{"formula": "isolated Ru adatom on Ta(110) with 25% Zr in the top layer", "xc": "r2SCAN+rVV10", "remark": "this method missed its lab check on metal adatoms; the slab's magnetism may be an artefact; the added element's arrangement is assumed", "adsorption energy relative to the free atom (negative = bound) [eV]": -7.128}
{"formula": "single Ru adatom on a single pseudomorphic layer of Cu on Ir(111)", "xc": "RPBE", "remark": "the same calculation in r2SCAN+rVV10 missed its lab check on metal adatoms; the adatom is metastable, as it's lower once it enters or rearranges the surface; it's partly embedded in the top layer; the added element's arrangement is assumed", "adsorption energy relative to the free atom (negative = bound) [eV]": -3.163}
{"formula": "individual Co atom on the (110) surface of Nb", "xc": "DFT (PBEsol)", "remark": "the same calculation in r2SCAN+rVV10 missed its lab check on metal adatoms; functionals disagree on its spin", "adsorption energy relative to the free atom (negative = bound) [eV]": -5.096}
{"formula": "individual Cu adatom on Rh(111) in the presence of 0.25 ML of coadsorbed C", "xc": "RPBE", "remark": "the same calculation in r2SCAN+rVV10 missed its lab check on metal adatoms; the added element's arrangement is assumed", "adsorption energy relative to the free atom (negative = bound) [eV]": -2.660}
{"formula": "one Cu adatom on Cu(111) with substitutional Sb at x = 0.25 in the first atomic layer", "xc": "DFT (PBEsol)", "remark": "the same calculation in r2SCAN+rVV10 missed its lab check on metal adatoms; the added element's arrangement is assumed", "adsorption energy relative to the free atom (negative = bound) [eV]": -2.762}
{"formula": "individual Si atom on the (0001) surface of Ru", "xc": "RPBE", "remark": "not checked against measurements", "adsorption energy relative to the free atom (negative = bound) [eV]": -5.157}
{"formula": "one Ag adatom on pseudomorphic 2 ML Ag/W(110)", "xc": "RPBE", "remark": "the same calculation in r2SCAN+rVV10 missed its lab check on metal adatoms; the added element's arrangement is assumed", "adsorption energy relative to the free atom (negative = bound) [eV]": -1.674}
{"formula": "isolated Ru adatom on Mo(110) with 25% In in the top layer", "xc": "r2SCAN+rVV10", "remark": "this method missed its lab check on metal adatoms; the added element's arrangement is assumed", "adsorption energy relative to the free atom (negative = bound) [eV]": -5.743}
{"formula": "individual Sb atom on the (111) surface of Ag", "xc": "DFT (PBEsol)", "remark": "not checked against measurements", "adsorption energy relative to the free atom (negative = bound) [eV]": -2.991}
{"formula": "a single Mo adatom on Al(110)", "xc": "r2SCAN+rVV10", "remark": "this method missed its lab check on metal adatoms; the adatom is metastable, as it's lower once it enters or rearranges the surface", "adsorption energy relative to the free atom (negative = bound) [eV]": -4.307}
{"formula": "lone Mo adatom on TiN(111) with O filling all the sites that the next N layer would occupy", "xc": "RPBE", "remark": "the same calculation in r2SCAN+rVV10 missed its lab check on metal adatoms; an idealized termination", "adsorption energy relative to the free atom (negative = bound) [eV]": -2.508}
{"formula": "individual Ir atom on the (111) surface of Ni", "xc": "RPBE", "remark": "the same calculation in r2SCAN+rVV10 missed its lab check on metal adatoms", "adsorption energy relative to the free atom (negative = bound) [eV]": -4.507}
{"formula": "individual Cu atom on the (0001) surface of Co", "xc": "RPBE", "remark": "the same calculation in r2SCAN+rVV10 missed its lab check on metal adatoms", "adsorption energy relative to the free atom (negative = bound) [eV]": -2.517}
{"formula": "single W adatom on clean InP(110)", "xc": "r2SCAN+rVV10", "remark": "this method missed its lab check on metal adatoms; the adatom is metastable, as it's lower once it enters or rearranges the surface; it lies within the top layers, so is no ordinary adatom", "adsorption energy relative to the free atom (negative = bound) [eV]": -4.274}
{"formula": "adsorbed Ir monomer on Ti(0001) stretched biaxially by 1.5%", "xc": "DFT (PBEsol)", "remark": "the same calculation in r2SCAN+rVV10 missed its lab check on metal adatoms", "adsorption energy relative to the free atom (negative = bound) [eV]": -9.239}
{"formula": "single iridium adatom on the chlorine-terminated (111) surface of silicon (one chlorine atom per top-layer atom)", "xc": "HSE06+D3(BJ)//r2SCAN+rVV10", "remark": "the same calculation in r2SCAN+rVV10 missed its lab check on metal adatoms; it lies within the top layers, so is no ordinary adatom; may depend on the cell and k-mesh", "adsorption energy relative to the free atom (negative = bound) [eV]": -5.409}